Within DFT-r2SCAN, Na4CaOs3O12 [P-6] is found to have a magnetic moment of 0.0 μB/atom. Within DFT-r2SCAN, FeCoH [P2/m] (remark: the magnetic order is undecided) is found to have a magnetic moment of 1.6 μB/atom. Within r²SCAN+rVV10, HfNb3S2 [Pmma] is found to have a magnetic moment of 0.0 μB/atom. Ti2W7N10 [Pm] was studied in DFT-r2SCAN, where its magnetic moment equals 0.0 μB/atom. Within r²SCAN+U, LaScO3 [R-3c] is found to have a magnetic moment of 0.0 μB/atom. Within DFT-PBEsol, Tc3Si [C2/m] is found to have a magnetic moment of 0.0 μB/atom. Within DFT-r2SCAN, La4Ga2O9 [P2_1/c] is found to have a magnetic moment of 0.0 μB/atom. AgMg2GaS4 [I-42m] was studied in r²SCANh, where its magnetic moment equals 0.0 μB/atom.